DFT results

With r2SCAN+rVV10, we obtain for SiH3(NiPr2) adsorbate on a substrate-free MoS2 monolayer (molecular adsorbate, areal density 0.72 nm⁻²) a shortest nonbonded distance from adsorbate H to surface S of 2.97 Å.